crystal & symmetry & functional & remark & enthalpy of mixing ΔH$_{mix}$ from the P4/mbm end members CsSrCl$_{3}$ and CsBaCl$_{3}$ [meV atom⁻¹] \\
\hline
Cs2BaSrCl6 & P4/m & rSCAN & doubtful: it includes the strain energy of another functional's geometry & 5.170 \\